When orthorhombic Ce2Si7 (space group Cmmm) is calculated with r2SCAN+SOC (remark: doubtful: it includes the strain energy of another functional's geometry), the E_f is -0.30 eV atom⁻¹.

When Zn substituting for B (next to 3 N) in B5N4As (space group Imm2) (1 in 25) is calculated with PBEsol, the substitution energy E_sub is 2.24 eV.

We ran LDA on monoclinic PbMn2I6 (space group C2/m) and found that its computed bandgap energy is 1.57 eV.

When a neutral Sn self-interstitial (Sn_i) in rhombohedral ZrTi6Sn4 (space group R-3m) (33-atom cell, from the pure elements) is calculated with r2SCAN+D3(BJ)-ATM, the defect formation energy is 3.48 eV.

Experiment gives SnO2 (P42/mnm) an electron affinity of 4.8 eV. When orthorhombic stannic oxide (100) (space group Pnma) (9.2 Å film) is calculated with HSE06, the electron affinity is 6.10 eV.

We ran MVS on neutral interstitial Ar (Ar_i) in tetragonal Mg2Pt6B (space group P4/mmm) (36-atom cell) and found that its electronic DOS in a window of about ±0.4 eV centered on the Fermi energy is 0.429 states/eV per atom.

When Ag substituting for Pt in SrPtGa3 (space group I4mm) (1 in 5) is calculated with PBEsol, the substitution energy E_sub is 1.43 eV.

When rhombohedral Sc4IrCoNi2 (space group R-3m) is calculated with GAM (remark: doubtful: it includes the strain energy of another functional's geometry), the E_f is -0.39 eV atom⁻¹.